DFT results

TaW2MoSe8 (space group Pmm2)
functional: PBE+D3(BJ)
electronic DOS in a window of about ±0.4 eV centered on the Fermi energy: 0.257 states/eV per atom

NbW₂MoSe₈ (space group Imm2, no. 44), (010) biaxial strain, ε = +1.5%
functional: GFN1-xTB (tight binding)
electronic DOS in a window of about ±0.4 eV centered on the Fermi energy: 0.318 states/eV per atom
E_strained − E_unstrained: 4.453 meV/atom
mean in-plane stress (negative in compression): 2.389 GPa

Mo₂Ni₃P (space group P6₃/mmc, no. 194), (101̄0) biaxial strain, ε = -1.5%
functional: GGA-PBEsol
electronic DOS in a window of about ±0.4 eV centered on the Fermi energy: 0.823 states/eV per atom
E_strained − E_unstrained: 9.356 meV/atom
mean in-plane stress (negative in compression): -8.229 GPa

As₂AlB₃N₆ (space group P3m1, no. 156), at 4 GPa
functional: rev-vdW-DF2
electronic DOS in a window of about ±0.4 eV centered on the Fermi energy: 0.198 states/eV per atom

L10 MnNi (space group P4/mmm), at 12 GPa
functional: GGA-PBE
remark: doubtful: the run may have ended in a false, metastable or unconverged electronic or spin state
electronic DOS in a window of about ±0.4 eV centered on the Fermi energy: 0.933 states/eV per atom
max. atomic spin moment ms: 2.755 μB

TaWMo₂Se₈ (space group Cm, no. 8)
functional: r²SCAN+rVV10
remark: doubtful
electronic DOS in a window of about ±0.4 eV centered on the Fermi energy: 0.256 states/eV per atom

HfZrV₂S₈ (space group P2/m, no. 10)
functional: PBE+D3(BJ)
electronic DOS in a window of about ±0.4 eV centered on the Fermi energy: 0.490 states/eV per atom
spin polarisation near the Fermi level: 68.02 %
max. atomic spin moment ms: 1.048 μB

Te (space group C2/m), at 0.5 GPa
functional: GGA-PBEsol
remark: doubtful: the k-mesh, or the interpolation on it, may be too coarse
electronic DOS in a window of about ±0.4 eV centered on the Fermi energy: 0.447 states/eV per atom

Ti3TaCo12 (space group R-3m), +1.2% biaxial strain in the (0001) plane
functional: LDA
electronic DOS in a window of about ±0.4 eV centered on the Fermi energy: 1.221 states/eV per atom
E_strained − E_unstrained: 4.848 meV/atom
mean in-plane stress (negative in compression): 6.697 GPa

TaW3GeSi7 (space group Cm), +4.5% uniaxial strain along [010]
functional: r²SCAN
remark: doubtful: the average over energy may be far from the value at the Fermi level itself, and can even change the other way
electronic DOS in a window of about ±0.4 eV centered on the Fermi energy: 0.188 states/eV per atom

BiNbTe₄ (space group P2₁/m, no. 11)
functional: rev-vdW-DF2
electronic DOS in a window of about ±0.4 eV centered on the Fermi energy: 0.661 states/eV per atom

CoNi₃Si₈ (space group C2/m, no. 12), ε_[010] = +2%, uniaxial
functional: PW91
electronic DOS in a window of about ±0.4 eV centered on the Fermi energy: 0.192 states/eV per atom

InB₅N₆ (space group P6̄m2, no. 187)
functional: LAK
remark: doubtful
electronic DOS in a window of about ±0.4 eV centered on the Fermi energy: 0.076 states/eV per atom

Ta₂Nb₄C₃N₃ (space group P3m1, no. 156)
functional: GGA-PBE
electronic DOS in a window of about ±0.4 eV centered on the Fermi energy: 0.392 states/eV per atom

Mn3PtO (space group P-4m2)
functional: GGA-PBEsol
electronic DOS in a window of about ±0.4 eV centered on the Fermi energy: 0.942 states/eV per atom
max. atomic spin moment ms: 2.732 μB

HfTaMoC₃ (space group C2, no. 5)
functional: LDA
electronic DOS in a window of about ±0.4 eV centered on the Fermi energy: 0.400 states/eV per atom

gallium antimonide (GaSb) (space group Pa3̄, no. 205), at 2 GPa
functional: r²SCAN
electronic DOS in a window of about ±0.4 eV centered on the Fermi energy: 0.110 states/eV per atom
enthalpy relative to the wurtzite phase: 85.29 meV/atom

W₂Ru₂GeSi₇ (space group Pm, no. 6)
functional: GGA-PBE
electronic DOS in a window of about ±0.4 eV centered on the Fermi energy: 0.245 states/eV per atom

SnCuS₂ (space group P4mm, no. 99), at 2 GPa
functional: vdW-DF
electronic DOS in a window of about ±0.4 eV centered on the Fermi energy: 0.371 states/eV per atom

spinel CuCo2Se4 (space group Fd-3m)
functional: LDA
electronic DOS in a window of about ±0.4 eV centered on the Fermi energy: 0.434 states/eV per atom

Hf₃Ta₃Al₆C₁₀ (space group P3̄m1, no. 164)
functional: GGA-PBEsol
electronic DOS in a window of about ±0.4 eV centered on the Fermi energy: 0.182 states/eV per atom

W₃Mo₂Si₁₀ (space group C2/m, no. 12)
functional: GGA-PBE
electronic DOS in a window of about ±0.4 eV centered on the Fermi energy: 0.125 states/eV per atom

Lu₂Ni₃Si₅ (space group Ibam, no. 72), ε_[010] = -1%, uniaxial
functional: r²SCAN
electronic DOS in a window of about ±0.4 eV centered on the Fermi energy: 0.257 states/eV per atom

Sn4S4Se3Te (space group P3m1), +2% uniaxial strain along [11-20], other dimensions held
functional: PBE+D3(BJ)
electronic DOS in a window of about ±0.4 eV centered on the Fermi energy: 0.159 states/eV per atom
E_strained − E_unstrained: 2.866 meV/atom
axial stress under uniaxial loading (tensile positive): 1.896 GPa

AgCu₄As₃S₄ (space group Pm, no. 6), at 8 GPa
functional: GGA-PBE
electronic DOS in a window of about ±0.4 eV centered on the Fermi energy: 0.257 states/eV per atom

ZrW₂MoSe₈ (space group P6̄m2, no. 187)
functional: LDA
electronic DOS in a window of about ±0.4 eV centered on the Fermi energy: 0.196 states/eV per atom

yttrium sesquicarbide (Y₂C₃) (space group I4̄3d, no. 220)
functional: LDA
electronic DOS in a window of about ±0.4 eV centered on the Fermi energy: 0.349 states/eV per atom

Ta₃AlC₂ MAX phase, ε_[0001] = -0.75%, uniaxial
functional: GGA-PBEsol
electronic DOS in a window of about ±0.4 eV centered on the Fermi energy: 0.203 states/eV per atom
E_strained − E_unstrained: 0.793 meV/atom
axial stress under uniaxial loading (tensile positive): -2.567 GPa

Ge₅C₇ (space group P3m1, no. 156), at 1 GPa
functional: r²SCAN+rVV10
electronic DOS in a window of about ±0.4 eV centered on the Fermi energy: 0.138 states/eV per atom

Co₆ZrNiGe₅ (space group P6̄m2, no. 187)
functional: rev-vdW-DF2
remark: doubtful
electronic DOS in a window of about ±0.4 eV centered on the Fermi energy: 1.011 states/eV per atom
spin polarisation near the Fermi level: -5.70 %

NbMo₃S₃Se₂Te₃ (space group Pm, no. 6), ε_[100] = +0.75%, uniaxial
functional: PBE+D3(BJ)
remark: doubtful
electronic DOS in a window of about ±0.4 eV centered on the Fermi energy: 0.292 states/eV per atom

NbZr2TiO8 (space group P-4m2)
functional: r²SCAN
remark: doubtful
electronic DOS in a window of about ±0.4 eV centered on the Fermi energy: 0.285 states/eV per atom
spin polarisation near the Fermi level: 35.80 %